DFT results

crystal  system  functional  remark  smallest-magnitude principal value of the ⁶⁹Ga hyperfine tensor [MHz]  ⁶⁹Ga principal hyperfine coupling constant (second largest in magnitude) [MHz]  largest-magnitude principal value of the ⁶⁹Ga hyperfine tensor [MHz]
gallium nitride  substitutional osmium on the gallium site (OsGa), charge 0, spin 1/2, about Cs symmetry, nucleus: Ga with 4 N at 1.92 to 1.95 Å, 3.36 Å from the atom with the most spin, mean of 2 alike  HSE  the isotropic part lacks core polarization  107  108  122
monoclinic gallium oxide  complex of substitutional indium on the gallium site and substitutional magnesium on the gallium site (InGa–MgGa), charge +1, spin 1, on the Ga site with 6 O at a mean 2.00 Å and the Ga site with 6 O at a mean 2.00 Å, about C1 symmetry, nucleus: Ga with 4 O at 1.81 to 1.91 Å, 3.65 Å from the atom with the most spin  HSE  the isotropic part lacks core polarization  -37.6  -40.0  -41.8